Calculated properties

C₂₄H₁₅PF₆O₈S₈ in P-1, triclinic was studied in rVV10, where its mean atomic volume equals 11.2 A^3/atom.
Within GFN1-xTB (tight binding), WTiS2Se2 in P-6m2 (-1.2% biaxial strain in the (0001) plane) (remark: doubtful: it relaxed to a cell whose proportions differ from the given one's by over 8%) is found to have a mean atomic volume of 17.3 A^3/atom.
Within r2SCAN, iron monosilicide in P2₁/c, monoclinic is found to have a mean atomic volume of 10.8 A^3/atom.
Within PET-MAD-S 1.6 (machine-learned potential), TlTaF₆ in R-3m, rhombohedral is found to have a mean atomic volume of 17.4 A^3/atom.
Al₂NP in R3m, rhombohedral (pressure: 8 GPa) was studied in HSE06, where its mean atomic volume equals 14.1 A^3/atom.
Within PBEsol, Mg₂RuCu in P4/mmm, tetragonal ((110)-plane biaxial strain: +3%) is found to have a mean atomic volume of 15.3 A^3/atom.
Within PET-OMat-S (machine-learned potential), Ta₂Mo₅ in R-3m, rhombohedral ((10-10)-plane biaxial strain: +2%) is found to have a mean atomic volume of 16.7 A^3/atom.
Within LDA, KTlI2 in R-3m is found to have a mean atomic volume of 39.2 A^3/atom.